Computed values

| Crystal | Space group | Functional | Band gap Eg neglecting spin-orbit coupling (r2SCAN) [eV] |
|---|---|---|---|
| RbSiAsS4 | P21/m, #11 | DFT (r2SCAN) | 2.30 |